First-principles data

With HSE06, we obtain for a neutral missing Cd atom (next to 4 Te) in Cd₂PbSTe₂ [P3m1] (24 atoms per supercell, pure elements as reference) (remark: doubtful: it includes the strain energy of another functional's geometry) a defect formation energy of 3.05 eV.

Calculations on Ti2GaN [P63/mmc] with HSE06 yield a density of states within about 0.4 eV of the Fermi level of 0.308 states/eV per atom.

Calculations on an O-for-F substitution in FSeY [P4/nmm] (substituted fraction x = 1/16) with LDA (remark: doubtful: it includes the strain energy of another functional's geometry) yield a substitution energy of 1.22 eV.

With r2SCAN, we obtain for the (110) facet of cerium nitride (CeN) [Fm3̄m] (7.1 Å thick) a mean distance to the nearest neighbour of 2.287 Å, a distance between the film's outermost nuclei of 5.317 Å and a shortest distance between two atoms of 2.260 Å.

With PBEsol, we obtain for CrRh₃Pt₂ intermetallic [Cm] a volume of 13.7 Å³/atom.

With LDA, we obtain for the (100) facet of ordered In₀.₆Al₀.₄Sb [I4̄m2] (4.5 Å thick) an ionization energy of 5.00 eV.

With MACE-MPA-0 (machine-learned potential), we obtain for the (100) facet of AlAs₂In₂N [I4̄m2] (5.9 Å thick) a surface energy of 0.57 J/m2.

With PET-OMat-S+D3(BJ) (machine-learned potential), we obtain for a Sn-for-As substitution (site 2 of 4) in As₄Ga₈P₃Sb [Pm] (substituted fraction x = 1/8) a substitution energy of 1.36 eV.

With PBEsol, we obtain for Ir₆NiGa₅ intermetallic [Immm] a density of states within about 0.4 eV of the Fermi level of 0.477 states/eV per atom, a spin polarisation near the Fermi level of -18.32 %, a shear modulus (Hill average) of 82.86 GPa, a Young's modulus (Hill average) of 224.2 GPa, a largest spin moment on one atom of 0.493 μB and a Poisson's ratio (Hill average) of 0.353.

Calculations on a neutral O vacancy (next to 2 Hf and 1 Ti) in TiHf2NbO8 [Cmmm] (24-atom cell, from the pure elements) with SevenNet-l3i5+D3(BJ) (machine-learned potential) yield a defect formation energy of 6.64 eV.

With r2SCAN+D3(BJ), we obtain for VSn2TaTe5Se3 [Pm] a mean distance from Se to its 3 nearest neighbours of 2.675 Å and a mean distance from Te to its 3 nearest neighbours of 2.851 Å.

Calculations on the (101̄0) facet of manganese aluminum oxide (Mn₂AlO₆) [P3̄1m] (8.1 Å thick) with HSE06 (remark: doubtful: it includes the strain energy of another functional's geometry) yield a surface energy of 1.72 J/m2.